1. InNbO4 (space group P2/c, #13), point defect V_Nb: r2SCAN with HSE06 band edges (remark: further charges may be stable) ε(4−/−) − E_v 2.63 eV, E_c − ε(4−/−) 2.18 eV, ε(5−/4−) − E_v 2.63 eV, E_c − ε(5−/4−) 2.17 eV
2. BaZrO3 (space group I4/mcm, #140), point defect F_O, crystallographic site 4a located at 0, 0, 0.25: r2SCAN with HSE06 band edges (remark: further charges may be stable) ε(0/+) − E_v 4.70 eV, E_c − ε(0/+) 0.00 eV
3. HfS2 (space group R-3m), Al on Hf's site: DFT-HSE06 (remark: further charges may be stable) ε(−/+) − E_v 0.26 eV, E_c − ε(−/+) 1.56 eV
4. α-AlF3 (space group R-3c), interstitial Al: DFT-HSE06 (remark: further charges may be stable) ε(+/3+) − E_v 6.10 eV, E_c − ε(+/3+) 4.42 eV, ε(−/+) − E_v 9.45 eV, E_c − ε(−/+) 1.07 eV